Simulation summary

Compound & Symmetry & Method & Resistivity rise at 300 K [% per K] & Resistivity at 77 K [μΩ cm] & Resistivity of 8nm wire along best of three axes at 300 K [μΩ cm] & Current weighted mean free path at 300 K [nm] & Drude lifetime at 300 K [fs] & Electronic thermal conductivity by Wiedemann Franz at 300 K [W/(m K)] \\
\hline
TaW3 & P2/m & r²SCAN & 0.37 & 0.62 & 12 & 27 & 27 & 160 \\
Y8C3NS4 & R-3m & r²SCAN & 0.43 & 2.0 & 67 & 15 & 21 & 31 \\